the gas-phase dissociative ionization e⁻ + Te(OEt)2 → Te(OEt) + OEt⁺ (rearranged) + 2 e⁻ by PBE0-D3(BJ)//ωB97X-D3(BJ) (remark: not checked against measurements) → reaction threshold energy from thermochemistry at 0 K 8.61 eV
single tantalum adatom on suspended monolayer WSe2 (1H polytype) without defects by rev-vdW-DF2 on r2SCAN+rVV10 geometries (remark: not checked against measurements; a trap on the path costs more to leave; the highest hop lies on one face, not in the crossing; assumes that the spin changes freely) → trans-sheet penetration energy barrier measured from the as-landed position 0.31 eV
amorphous InGaZnO4 (cooled at 270 K/ps), In atom (bonded to 6 O; 3.90 Å from the defect) at interstitial H (charge +1; as a hydroxyl; nearest metals Ga at 2.3 Å, Ga at 2.5 Å, In at 3.2 Å, Ga at 3.4 Å and In at 3.5 Å) by r2SCAN meta-GGA (remark: not checked against measurements; a learned potential made the glass; includes a lasting rearrangement of the glass; without the cell's charged background, about 0.2 eV higher per unit of positive charge; with the core hole its sign may differ) → initial-state In 1s core-level shift (CLS) from the mean In binding energy in the defect-free film 0.54 eV, initial-state In 1s core-level binding energy shift relative to the same atom in the defect-free structure 0.04 eV
single Ca atom on freestanding pristine monolayer InSe, at the energy maximum along the penetration reaction coordinate by r2SCAN+rVV10 → distortion energy of the sheet 2.42 eV
SiO2 on pseudomorphic Si0.75Ge0.25(001) with the in-plane lattice constant of Si, Si dangling bond (backed by two Si and one Ge, a model of the Pb1 centre) near the interface, 1.0 Å into the Si0.75Ge0.25 from interface 1, total charge -1, reaction: Si-H + H in a bond of the channel → bare Si + H2 by HSE06 hybrid DFT (remark: one path at one site in one model; the bonds that change differ from those named; the products have a lower arrangement; this method missed its lab check) → reverse barrier 1.07 eV
Ge (Fd-3m) with B on 1.85% of the Ge sites (8.1×10²⁰ cm⁻³), periodic array of neutral dopants, at the undoped r2SCAN lattice, no spin-orbit coupling, conduction band edge taken at L by TASK on r2SCAN geometries (remark: not checked against measurements) → hole Fermi energy (E_v − E_F) with the acceptors replaced by host atoms and their holes compensated by jellium 0.400 eV
NiAl/AlN/NiAl stack in short circuit ((0001)-oriented wurtzite film, Ni-terminated (001) electrodes), monodomain ferroelectric 8 cation layers thick, CsCl-type NiAl constrained to its in-plane lattice, abrupt interfaces by PBEsol with a finer k-mesh on r2SCAN+rVV10 geometries (remark: the same calculation in r2SCAN+rVV10 missed its lab check; the electrode is strained by up to 6.0%; includes any change in the interface's bonding) → change in the interfacial barrier E_C − E_F on ferroelectric switching (P away from minus toward the electrode) 0.57 eV
a-Al3O3N, reaction Al-O + H2O → Al-OH + H-O of one molecule with one Al-O bond, one representative 1.72 Å bond, attacked Al coordinated by 3 O and 1 N, leaving O by 3 Al at 109° and 144° to that bond by r2SCAN+rVV10 (remark: a learned potential made the glass; other bonds change too; rough, as the saddle's unstable mode wasn't resolved; the attacked bond doesn't fully break; includes a lasting rearrangement of the glass) → ΔE_ZPE at the TS (vs. free gas + empty glass) 0.07 eV
non-crystalline In-Zn oxide of metal composition In:Zn = 5:1, O atom (of a hydroxyl; neighbours Zn at 2.06 Å (which has 4 O), In at 2.23 Å (6 O), In at 2.28 Å (5 O); H at 0.982 Å; 0.98 Å from the defect) at interstitial H (charge +1; as a hydroxyl; nearest metals In at 2.4 Å, Zn at 2.5 Å, In at 2.6 Å, Zn at 2.9 Å and In at 3.2 Å) by HSE06 ΔSCF on r2SCAN geometries (remark: a learned potential made the glass; without the cell's charged background, about 0.2 eV higher per unit of positive charge) → O 1s binding energy relative to the average for oxygen in the defect-free film 1.82 eV
B/P co-doped amorphous silica (3 B and 2 P per 14 Si, Si28B6P4O75 supercell), one triplet O2 molecule, at one cell's bottleneck, in a ring of 5 Si, 1 B, 1 P and 7 O atoms, centred 1.99 Å from the nearest atom of the undisturbed glass, closest contact O to O 2.50 Å by rev-vdW-DF2 on r2SCAN+rVV10 geometries (remark: not checked against measurements; the glass is a bond-switching model; the search can miss sites where the gas takes an electron or reacts) → permeation barrier (highest point on the lowest-barrier path through the glass, relative to the free gas) 0.61 eV, diffusion activation energy E_D (maximum along the most favourable pathway through the glass, measured from the most stable site) 0.81 eV
BN(CH3)2(ads) → N(CH3)2(ads) + B(ads) on the W(110) surface by r2SCAN+rVV10//rev-vdW-DF2 (remark: the same calculation in rev-vdW-DF2 missed its lab check) → activation energy (E_a) relative to the adsorbed reactant state 1.37 eV
c-boron nitride, W at the B position, charge state +1, 2 unpaired electrons, free-carrier scattering neglected, defect concentration 1 × 10²⁰ cm⁻³ by PBEsol (partly with r2SCAN force constants) + T-matrix and Boltzmann transport (remark: the same calculation in r2SCAN missed its lab check on dopants that give free carriers; the defect's scattering is probably a little low; leaves out scattering by the defect's spin or reorientation; from a small supercell, whose images affect the defect strongly) → lattice thermal conductivity (LTC) at T = 200 K 300 W/(m·K), lattice thermal conductivity (LTC) at T = 400 K 281 W/(m·K), lattice thermal conductivity (LTC) at T = 600 K 248 W/(m·K)